DFT results

The (100) surface of Rb2NiH4 (space group I4/mmm) (14.6 Å film) was studied in PBEsol, where its computed lowest direct bandgap equals 1.279 eV.

A sheet of MgPb2I6 (space group C2/m) (3 layers) was studied in SCAN+rVV10, where its computed lowest direct bandgap equals 3.016 eV.